First-principles data

Co2 Ge1 Si1 [P21] by r2SCAN0 (remark: doubtful: it includes the strain energy of another functional's geometry) -> mixing energy relative to CoSi and CoGe in the P213 structure 24.93 meV/atom